* orthorhombic intermetallic Sc5RuAl2 [Pbam]: r2SCAN meta-GGA mean atoms-in-molecules (AIM) charge on Sc 1.31 e, mean atoms-in-molecules (AIM) charge on Ru -2.86 e, mean atoms-in-molecules (AIM) charge on Al -1.84 e